Computed values

In experiments on Cu2Te (phase not stated) at ambient pressure, the optical gap is 1.08 eV. Cu2Te (Fm-3m) (at 9 GPa) was studied in DFT (LDA), where its computed VBM–CBM gap equals 0.00 eV.

Within CHGNet 0.3.0 (machine-learned potential), La4B2N5 (C2/m) is found to have an atomic volume of 15.2 Å³ per atom.

Within DFT (LDA), TaMoS4 (Pm) (-2.4% equibiaxial strain in (001)) is found to have a DOS near E_F (about ±0.2 eV) of 0.485 states/eV per atom.

Within r²SCAN+D4, K4Br3Cl (Im-3m) is found to have a computed smallest direct gap of 5.014 eV.